Simulation summary

Crystal & Space group & Case & Functional & Remark & Result \\
\hline
CuAgGe2P2S2 & Pm & - & SCAN+rVV10 & - & mean density of states in a window of roughly ±0.4 eV centred on EF 0.106 states/eV per atom \\
BaSrBi & P4/nmm & - & DFT (PBEsol) & - & mean density of states in a window of roughly ±0.4 eV centred on EF 1.104 states/eV per atom \\
Ni2H & P-3m1 & (10-11) surface, 9.6 Å film & DFT (r2SCAN) & - & mean density of states in a window of roughly ±0.2 eV centred on EF 0.872 states/eV per atom; spin polarization P close to the Fermi level -60.83 %; largest single-site spin moment (m_max) 0.810 μB \\
SnIrU & P-62m & - & PBEsol+SOC & - & mean density of states in a window of roughly ±0.2 eV centred on EF 1.674 states/eV per atom; largest single-site spin moment (m_max) 1.667 μB; maximum on-site orbital magnetic moment (absolute value) 2.010 μB \\
MgSi2O5 & Cmcm & (001) facet, 14.4 Å thick & DFT (PBEsol) & - & theoretical minimum direct energy gap 3.371 eV \\
InClBr2 & C2 & sheet, 3 layers & PET-OMAD-S+D3(BJ) (machine-learned potential) & - & energy of cleavage 0.29 J m⁻² \\
YNiIn2 & Cmcm & Mn substituting for Ni, 1 in 8 & DFT (PBEsol) & - & mean density of states in a window of roughly ±0.4 eV centred on EF 0.532 states/eV per atom; spin polarization P close to the Fermi level -11.96 %; net spin magnetisation per cell 2.892 μB; largest single-site spin moment (m_max) 3.111 μB \\
Y8P3S4 & C2/m & neutral S vacancy (site 3 of 3), 30-atom cell & vdW-DF-cx & - & mean density of states in a window of roughly ±0.4 eV centred on EF 0.424 states/eV per atom \\
MoTiSi & Pnma & Pt_Mo, on 1 of 8 sublattice sites & r2SCAN+D3(BJ)-ATM+SOC & doubtful: it includes the strain energy of another functional's geometry & energy of substitution -0.17 eV \\
LaAl & Cmcm & - & r2SCAN+SOC & - & ΔEf -0.47 eV atom⁻¹ \\
Co2PtPdGe2 & P4mm & - & DFT (PBEsol) & - & mean density of states in a window of roughly ±0.4 eV centred on EF 0.982 states/eV per atom; spin polarization P close to the Fermi level -35.14 %; largest single-site spin moment (m_max) 0.436 μB \\
Ca3Ir2Zn3 & Cmcm & (001) surface, 7.4 Å film & DFT (r2SCAN) & - & mean density of states in a window of roughly ±0.2 eV centred on EF 0.164 states/eV per atom \\
NiIrGe2 & Pmc21 & (110) facet, 9.1 Å thick & LDA (VWN) & - & mean density of states in a window of roughly ±0.2 eV centred on EF 0.486 states/eV per atom \\
LaFeSi3 & I4mm & - & PET-OMat-S (machine-learned potential) & without LO-TO splitting & highest optical phonon frequency at Γ 382 cm⁻¹ \\
BiLaO2Te & I4mm & (100) facet, 8.1 Å thick & DFT (PBEsol) & - & theoretical minimum direct energy gap 1.374 eV \\
InZnMoF6 & P312 & (11-20) facet, 11.0 Å thick & DFT (LDA) & - & magnetic moment per atom 0.33 μ_B/atom \\